With r2SCAN meta-GGA, we obtain for a (100)-oriented Sr₂CuGe₂O₇ surface (No. 113) (8.3-Å-thick slab) an ionization energy of 4.4 eV.

With r2SCAN meta-GGA, we obtain for a neutral Pd-on-Te antisite in PdGeTe (No. 198) (pure-element reservoirs, 24-atom supercell) a formation energy of 1.4 eV.

With vdW-DF-cx, we obtain for a neutral Al vacancy defect (next to 6 Al, 4 Ni and 4 Pt) in RuPtNi₂Al₄ (No. 99) (32 atoms per supercell) a density of states within about 0.4 eV of the Fermi level of 0.394 states/eV per atom.

Calculations on a neutral Cs vacancy in CsAsH2 (Cm) (48-atom cell) with HLE17 yield a net spin moment of the cell of 1 μB and a largest spin moment on one atom of 0.069 μB.

With HSE06 hybrid DFT, we obtain for Ru replacing Y in rock-salt yttrium nitride (Ru doping level: 6.25%) a net spin moment of the cell of 1 μB and a largest spin moment on one atom of 0.795 μB.

With optB88-vdW, we obtain for a neutral Ge vacancy defect (4-fold site) in LaIr₂Ge₂ (No. 129) (30 atoms per supercell) a density of states within about 0.4 eV of the Fermi level of 0.553 states/eV per atom.

With DFT (PBEsol), we obtain for Cl replacing Te (site 2 of 2) in LaY₂In₃Te₆ (No. 12) (on 1 of 18 sublattice sites) a substitution energy of -0.6 eV.

With HSE06 hybrid DFT, we obtain for a neutral Ru-on-Ta antisite in TiTaRu₆ (No. 123) (pure-element reservoirs, 32-atom supercell) (remark: doubtful: it includes the strain energy of another functional's geometry) a formation energy of 1.2 eV.

Calculations on a (112̄0)-oriented Ga₄NP₂Sb surface (No. 156) (5.7-Å-thick slab) with BLYP yield an electron affinity of 3.9 eV.

With r2SCAN meta-GGA, we obtain for a (100)-oriented La₂NBi surface (No. 129) (7.2-Å-thick slab) a density of states within about 0.2 eV of the Fermi level of 0.261 states/eV per atom.

With DFT (PBEsol), we obtain for FeAgPd5Cu2 (Fmm2) a density of 10.99 g/cm³, a mean distance to the nearest neighbour of 2.573 Å, a lattice constant a of 3.933 Å, a lattice constant b of 11.63 Å, a lattice constant c of 10.87 Å and a mean distance from Pd to its 12 nearest neighbours of 2.718 Å.

Calculations on a neutral Co-on-Si antisite in Sc2CoSi2 (P4/mbm) (30-atom cell, from the pure elements) with SevenNet-0 (machine-learned potential) yield a formation energy of 1.7 eV.

Calculations on Al₃B₃N₃SbP₂ (No. 157) with DD-RSH-CAM yield a calculated band gap of 1.2 eV.

Calculations on a (010)-oriented Ca₃Zn surface (No. 62) (9.9-Å-thick slab) with r²SCAN+rVV10 yield a surface energy of 0.6 J/m².

Calculations on MgPd₄Sn₂ (No. 166) with v2-sregTM yield a density of states within about 0.4 eV of the Fermi level of 0.472 states/eV per atom.

With HSE06 hybrid DFT, we obtain for Sr2Zn2In3Ga3 (C2) a density of states within about 0.4 eV of the Fermi level of 0.259 states/eV per atom, a highest zone-centre vibration of the computed cell of 219.1 cm⁻¹ and an energy of mixing from SrZnIn3 and SrZnGa3 in the I4mm structure of 26.01 meV/atom.